Formula	Space group	Case	Theory	Remark	Result
tetragonal LaAuAl$_{3}$	I4mm	-	RPBE	-	density of states within about 0.2 eV of the Fermi energy 0.263 states/eV per atom
IrTe2	C2/m	+1% biaxial strain in the (001) plane	PET-MAD-S 1.6 (machine-learned potential)	-	E(ε) − E(0) 2.547 meV per atom; average in-plane stress (tensile positive) 1.639 GPa
ZrS$_{2}$	-	two-dimensional (2D) nanosheet	DFT (r2SCAN)	-	IP 6.80 eV
trigonal ScBN$_{2}$	P3m1	with the lattice vectors of InBN$_{2}$	DFT-PBEsol	doubtful	effective mass of electrons 1.17 mₑ